Calculated properties

Crystal, Symmetry, System, Functional, Result
V-Fe compound VFe, No. 227, "(110)-oriented surface, NSP calculation", DFT-r2SCAN, specific surface energy 2.89 J/m^2
sodium silver chloride (Na4AgCl5), No. 87, -, DD-RSH-CAM with spin-orbit coupling, calculated Eg^dir − Eg (DD-RSH-CAM) 0.72 eV
strontium aluminum oxide (Sr2Al2O5), No. 46, Pb replacing Al (PbAl), the study of a defect in HSE06 (on r2SCAN's structures), "donor level below the CBM (HSE06) 2.60 eV; EA − E_VBM of the defect (HSE06) 1.97 eV; HSE06 trap depth of the deepest defect level, relative to the nearest band edge 1.97 eV"
K2Se2O7, No. 15, "gap: G0W0, wavelength: 589, thickness: 500", G0W0 from r2SCAN, calculated G₀W₀ quasiparticle gap to which the spectrum is aligned 7.02 eV
BaZnB2O5, No. 5, -, DFT-HSE06, calculated minimum vertical gap between the valence and conduction bands 5.93 eV
Ce-Ni-Zn compound CeNi4Zn, No. 187, neutral missing Zn atom (VZn), DFT-r2SCAN, vacancy-induced change in total magnetic moment 0.38 μB
La-Y-Bi compound LaYBi, No. 139, -, DFT-r2SCAN, net spin moment 0.59 μB per atom
Ca2SiO4, No. 55, -, "HSE06 with spin-orbit coupling where it matters, over all directions", average electron effective mass 0.52 m0